Ba5Se3STe [Imm2]; GGA-PBEsol; ΔE_mix vs. Immm Ba₅Se₄Te and Immm Ba₅S₄Te: 4.515 meV atom⁻¹; harmonic mean of the directional hole effective masses: 0.489 mₑ